Q: What does HSE06 hybrid DFT give for substitutional Tc in diamond (carbon) (charge 0, spin 1/2, about D2d symmetry, nucleus: C with 4 C at 1.53 to 1.55 Å, 4.38 Å from the atom with the most spin, mean of 4 alike)?
A: The isotropic ¹³C hyperfine coupling a is 1.00 MHz, the axial ¹³C hyperfine coupling b (A∥ = a + 2b) is 0.23 MHz and the net spin on the atom (in its Voronoi cell) is 0.000 electrons.

Task: estimate the HSE06 hybrid DFT result for an interstitial Ag atom in 4H-silicon carbide (4H polytype, charge 0, spin 1/2, about Cs symmetry, nucleus: C with 4 Si at 1.87 to 1.96 Å and 1 Ag at 2.30 Å, 1.96 Å from the atom with the most spin, mean of 2 alike) (remark: this charge is never the stable one).
Answer: isotropic ¹³C hyperfine coupling a 26.5 MHz, axial ¹³C hyperfine coupling b (A∥ = a + 2b) 3.59 MHz, net spin on the atom (in its Voronoi cell) 0.039 electrons, net s spin on the atom (in its PAW sphere) 0.004 electrons and net p spin on the atom (in its PAW sphere) 0.015 electrons